{"compound": "TaCo2In", "space_group": "Fm-3m", "method": "HSE12s", "magnetic moment [μB/atom]": 0.72}